Simulation summary

We ran DFT-r2SCAN on a (001)-oriented monoclinic Y6AuAg5 surface (P2/m, #10) (22.8 Å thick layer) and found that its D(E) averaged from about 0.2 eV below to about 0.2 eV above EF is 0.652 states/eV per atom.